r²SCAN run on LaCu2GaP in I4mm, no. 107 finished: interband ε2 (0.5 eV) = 2.7, interband ε2 (0.75 eV) = 32, interband ε2 (1 eV) = 27, interband ε2 (1.25 eV) = 28, interband ε2 (1.5 eV) = 20, interband ε2 (2 eV) = 16
r²SCAN run on Cu2AuSi in Pnma, no. 62 finished: interband ε2 (0.5 eV) = 67, interband ε2 (0.75 eV) = 45, interband ε2 (1 eV) = 29, interband ε2 (1.25 eV) = 20, interband ε2 (1.5 eV) = 18, interband ε2 (2 eV) = 21
r²SCAN run on Ho4Ir7Ge6 in Im-3m, no. 229 finished: interband ε2 (0.5 eV) = 27, interband ε2 (0.75 eV) = 17, interband ε2 (1 eV) = 5.9, interband ε2 (1.25 eV) = 8.5, interband ε2 (1.5 eV) = 11, interband ε2 (2 eV) = 16
r²SCAN run on MgHfNiCu in F-43m, no. 216 finished: interband ε2 (3 eV) = 14, interband ε2 (5 eV) = 8.5
r²SCAN run on Ba2Pt5Si in I4mm, no. 107 finished: interband ε2 (3 eV) = 11, interband ε2 (5 eV) = 6.2
r²SCAN run on ordered Nb2W2.5Mo0.5 in P4/mmm, no. 123 finished: interband ε2 (3 eV) = 20, interband ε2 (5 eV) = 24
r²SCAN run on Au8Sn in Immm finished: interband ε2 (3 eV) = 7.6, interband ε2 (5 eV) = 5.2
r²SCAN run on CaNi2Al in Pmmn, no. 59 finished: interband ε2 (3 eV) = 9.1, interband ε2 (5 eV) = 3.1
r²SCAN run on BaCoSi2 in R-3m, no. 166 finished: interband ε2 (3 eV) = 7.3, interband ε2 (5 eV) = 7.8
r²SCAN run on ZrNi3Zn9 in C2/m, no. 12 finished: interband ε2 (3 eV) = 13, interband ε2 (5 eV) = 8.4
r²SCAN run on Ni3PtZn4 in Pmmm finished: interband ε2 (0.5 eV) = 27, interband ε2 (0.75 eV) = 17, interband ε2 (1 eV) = 21, interband ε2 (1.25 eV) = 22, interband ε2 (1.5 eV) = 20, interband ε2 (2 eV) = 16
r²SCAN+rVV10 run on InSn2Bi in Pmmn, no. 59 finished: interband ε2 (3 eV) = 7.4, interband ε2 (5 eV) = 3.8